Calculated properties

Q: What does SevenNet-l3i5 (machine-learned potential) give for manganese rhodium gold antimonide (Mn₄RhAu₃Sb₄) (P-43m, No. 215)?
A: The highest zone-centre vibration of the computed cell is 201.1 cm⁻¹ and the energy of mixing from MnRhSb and MnAuSb in the F-43m structure is -26.3 meV/atom.

Q: What does DFT (r2SCAN) give for a Fe substitutional on Pt (next to 3 S and 3 Se) in a sheet of VPt₃S₄Se₄ (1 of 9 replaced)?
A: The calculated gap between filled and empty levels is 0.000 eV and the calculated widest gap near the Fermi level is 0.212 eV.

Task: estimate the rVV10 result for an atomically thin sheet of HfTaS₂Se₂ (C2/m, No. 12) (4-layer-thick film).
Answer: work function 5.14 eV

Q: What does HISS give for the (100) surface plane of silver zinc gallium sulfide (AgZn₂GaS₄) (I-42m, No. 121) (thickness t = 8.2 Å)?
A: The ionization energy is 7.17 eV.

Task: estimate the DFT (r2SCAN) result for Ba₃Mg₆Pt₃AgAu₂ (Fmm2, No. 42).
Answer: density of states within about 0.4 eV of the Fermi level 0.413 states/eV per atom, highest zone-centre vibration of the computed cell 279.1 cm⁻¹ and energy of mixing from BaMg2PtAu and BaMg2PtAg in the I4mm structure 0.204 meV/atom

Task: estimate the hybrid DFT (HSE06) result for an Au substitutional on Zn (site 3 of 3) in Sr-Pd-Zn compound Sr₄PdZn₃ (Pmm2, No. 25) (1 of 12 replaced).
Answer: density of states within about 0.4 eV of the Fermi level 0.572 states/eV per atom

Task: estimate the DFT (r2SCAN) result for a neutral Si vacancy in zirconium nickel silicide (ZrNiSi) (Pnma, No. 62) (24-site supercell, all Δμ = 0 relative to the elemental phases).
Answer: defect formation energy 3.71 eV

Task: estimate the DFT (PBEsol) result for the (10-10) surface of NiAl5 (P-3m1) (4.9 Å film).
Answer: work function 4.16 eV

Q: What does PET-OMat-S (machine-learned potential) give for Te substituting for Se (site 1 of 3) in TaW3S2Se6 (Pmm2) (1 in 12) (remark: doubtful: it includes the strain energy of another functional's geometry)?
A: The substitution energy is 0.73 eV.

Q: What does r2SCAN+SOC give for TiMo₃S₂Se₆ (Cm, No. 8)?
A: The density of states within about 0.4 eV of the Fermi level is 0.292 states/eV per atom.

Task: estimate the BEEF-vdW result for Co substituting for Fe (8-fold site) in Fe3Ni (P2/m) (8.33% Co).
Answer: density of states within about 0.4 eV of the Fermi level 0.902 states/eV per atom, spin polarisation near the Fermi level -55.79 %, net spin moment of the cell 33.1 μB and largest spin moment on one atom 2.620 μB

Q: What does DFT (PBEsol) give for a neutral O vacancy (site 2 of 2) in Sc2PbHfO6 (R3) (40-atom cell)?
A: The calculated widest gap near the Fermi level is 1.613 eV and the calculated gap between filled and empty levels is 1.190 eV.

Q: What does MS-PBEl give for Al2PBi (I-42d)?
A: The volume is 25.9 Å³/atom.

Q: What does hybrid DFT (HSE06) give for potassium chloride (KCl₂) (C2/m, No. 12)?
A: The volume is 33.7 Å³/atom.

Q: What does DFT (PBEsol) give for a Sr substitutional on Ca in Ba-Ca compound BaCa (R-3m, No. 166) (1 of 16 replaced)?
A: The substitution energy is -0.05 eV.

Task: estimate the HSE03 result for the (11-20) surface plane of Cr-Rh compound CrRh₃ (P-6m2, No. 187) (thickness t = 5.3 Å) (remark: doubtful: it includes the strain energy of another functional's geometry).
Answer: surface energy 2.70 J/m2